First-principles data

Within GGA-PBEsol, SrMgTi2N4 (space group P4mm) (remark: doubtful) is found to have an effective mass of electrons of 0.23 m_0.
ScAlPAs (space group R3m) was studied in MS1, where its effective mass of electrons equals 1.64 m_0.
AlAsSiSe (space group P3m1) was studied in DFT-LDA (remark: doubtful), where its effective mass of electrons equals 0.46 m_0.
Within HSE, tin(IV) nitride (space group R-3m) is found to have an effective mass of electrons of 0.13 m_0.
ordered Mg0.4Cd0.2Hg0.4Te (space group R3m) was studied in HISS, where its effective mass of electrons equals 0.10 m_0.
PbMgSSe (space group C2/m) was studied in DFT-LDA (remark: doubtful), where its effective mass of electrons equals 0.30 m_0.
Within r2SCAN+rVV10+SOC, CaTlSCl (space group R3m) (remark: doubtful) is found to have an effective mass of electrons of 1.58 m_0.
Ga3BP3Sb (space group Amm2) was studied in r²SCAN (remark: doubtful), where its effective mass of electrons equals 0.30 m_0.
RhInBr6 (space group C2) was studied in rVV10, where its effective mass of electrons equals 1.56 m_0.
Within r²SCAN, CoPtBr6 (space group R-3) (remark: doubtful) is found to have an effective mass of electrons of 0.77 m_0.
Within r2SCAN+D3(BJ), Mg5SeTe4 (space group I-4m2) is found to have an effective mass of electrons of 0.26 m_0.
Within rev-vdW-DF2, TiGeO4 (space group I-4m2) ((001) biaxial strain, ε = +2.4%) (remark: doubtful) is found to have an effective mass of electrons of 1.01 m_0.
Within r²SCAN, Ba2PdSe (space group R-3m) is found to have an effective mass of electrons of 0.32 m_0.
InGaAlSb3 (space group Cc) was studied in r²SCAN, where its effective mass of electrons equals 0.05 m_0.
ordered CuGa0.5Al0.5Se0.5S1.5 (space group P1) was studied in r²SCAN, where its effective mass of electrons equals 0.20 m_0.
YInW2O8 (space group P-3m1) was studied in r²SCAN (remark: doubtful), where its effective mass of electrons equals 1.30 m_0.
PbCd3Zn2Se6 (space group Cm) was studied in r²SCAN, where its effective mass of electrons equals 0.29 m_0.
Within GGA-PBEsol, KYSeS (space group C2/m) (remark: doubtful: it relaxed to a cell whose proportions differ from the given one's by over 8%) is found to have an effective mass of electrons of 0.65 m_0.
CsNaZnS2 (space group I-4m2) was studied in TPSS, where its effective mass of electrons equals 0.27 m_0.
WMo2S2Se4 (space group Cm) was studied in TASK (remark: doubtful), where its effective mass of electrons equals 0.74 m_0.
MgPb3Se3Te (space group R3m) was studied in mBEEF, where its effective mass of electrons equals 1.71 m_0.
Within EV93, Ba3Sr3SSe3Te2 (space group Cm) (remark: doubtful) is found to have an effective mass of electrons of 0.45 m_0.
Within GGA-PBEsol, K2ZnGeCl6 (space group R3) is found to have an effective mass of electrons of 0.81 m_0.
CsGeTeS2 (space group P1) was studied in DFT-LDA (remark: doubtful), where its effective mass of electrons equals 0.63 m_0.
Ca2PdPtH8 (space group C2/m) was studied in MN15-L, where its effective mass of electrons equals 0.31 m_0.
SnSi7Ge2 (space group Cm) was studied in HSE12 (remark: doubtful), where its effective mass of electrons equals 0.25 m_0.
zinc metastannate (space group Amm2) was studied in r²SCAN, where its effective mass of electrons equals 0.26 m_0.
Within rSCAN, CsLiTe (space group P4/nmm) is found to have an effective mass of electrons of 0.70 m_0.
Within r²SCAN, NaSr2LaTe4 (space group P2/m) is found to have an effective mass of electrons of 0.45 m_0.
NaLiSe (space group F-43m) was studied in DFT-LDA, where its effective mass of electrons equals 0.25 m_0.
BeInAlSeS3 (space group P1) was studied in HSE, where its effective mass of electrons equals 0.26 m_0.
Within vdW-DF2, Sr2AuO2Cl (space group R-3m) is found to have an effective mass of electrons of 0.64 m_0.